DFT results

| formula | symmetry | theory | result |
|---|---|---|---|
| Li4MgN3H3 | Imm2 | r2SCAN meta-GGA | avg. Bader vol. (Li) 3.1 Å³; avg. Bader vol. (Mg) 5.4 Å³; avg. Bader vol. (N) 20.7 Å³; avg. Bader vol. (H) 3.8 Å³ |
| La3Sb2S | P-3m1, #164 | r²SCAN+rVV10 | modulus of elasticity in shear 36.6 GPa; modulus of elasticity in tension 92.4 GPa; transverse contraction ratio 0.26; mass density 6.09 g/cc; inverse volume compressibility 64.7 GPa; universal elastic anisotropy (AU) 1.5 |